First-principles data

Crystal; Space group; System; Functional; Remark; Result
CdZnS2; P3m1; (11-20) surface, 3.9 Å film; GLLB-SC; -; computed smallest direct gap 4.737 eV
monoclinic SiC; C2; neutral antisite Si on the C sublattice (site 3 of 3), supercell size: 30 atoms, chemical potential limit: C-rich; PET-MAD-S 1.6 (machine-learned potential); -; defect formation energy -0.67 eV
orthorhombic ReMoS₂Te₂; Imm2; -; PBEsol; doubtful: the average over energy may be far from the value at the Fermi level itself, and can even change the other way; density of states within about 0.4 eV of the Fermi level 0.396 states/eV per atom
CoFe; R-3m; (11-20) surface, 5.0 Å film; PBEsol; -; net moment 2.21 μB per atom
Y2CoAgBi2; R3m; La substituting for Y (next to 1 Co), 1 in 8; PET-OMAD-S (machine-learned potential); -; substitution energy -0.08 eV
Pd2AgSn2; P3m1; -; PBEsol; -; "density of states within about 0.2 eV of the Fermi level 0.327 states/eV per atom; shear modulus (Hill average) 34.33 GPa; Young's modulus (Hill average) 93.89 GPa; elastic constant C11 170.3 GPa; elastic constant C12 106.8 GPa; elastic constant C13 81.62 GPa"
φ-In₂Ag; -; (101) slab, 11.1-Å-thick slab; PBE; -; surface energy 0.45 J/m²
Hg2Zn3S4Se; Imm2; (010) surface, 7.9 Å film; r2SCAN+D4; -; computed band gap 1.32 eV
orthorhombic Ga₃AsSb₂; Cmc2₁; (110) slab, 8.3-Å-thick slab; MACE-MPA-0 (machine-learned potential); -; surface energy 0.40 J/m²
tetragonal ordered Ge₀.₅Si₂.₅N₄; I4̄; neutral N vacancy defect (next to 3 Si), supercell size: 28 atoms; PBE+D3; -; "net spin moment of the cell 1 μB; largest spin moment on one atom 0.460 μB"
orthorhombic WPdO₄; Cmmm; two-dimensional structure, 1 ML; rev-vdW-DF2; -; energy of formation -1.47 eV per atom
CuAu-ordered GaAlAs2; P-4m2; neutral As vacancy, 64-atom cell, from the pure elements; r²SCAN; doubtful: it includes the strain energy of another functional's geometry; defect formation energy 3.93 eV